Simulation summary

formula	space group	case	method	remark	energy of formation [eV]
wurtzite GaN	P63mc	neutral N vacancy, 36-atom cell, N-rich	MACE-MPA-0 (machine-learned potential)	-	3.58
ordered ZnSe<sub>0.5</sub>Te<sub>0.5</sub>	P3m1, No. 156	neutral tellurium monovacancy (VTe), relative to the pure elements, supercell of 36 atoms	LDA	doubtful: it includes the strain energy of another functional's geometry	2.61